HfTiPd₂W₂ (space group Imm2) by mBEEF -> electronic density of states near the Fermi level (within about 0.2 eV) 0.937 states/eV per atom
LiBa₂AgAs₂ (space group P6̄m2) by PBEsol -> K0 46 GPa